DFT results

r2SCAN gives tetragonal sodium aluminium hydride an average E_des (full H2 desorption) of 0.62 eV per molecule and a total mass fraction releasable as H2 of 7.47 %.

r2SCAN predicts that CoNi2H2 (P-3m1) (species: H2, start: crystal) (remark: the crystal is unstable) has an average E_des (full H2 desorption) of -0.40 eV per molecule.

r2SCAN predicts that LiAlH4 (P21/c) has an average E_des (full H2 desorption) of 0.49 eV per molecule and a total mass fraction releasable as H2 of 10.62 %.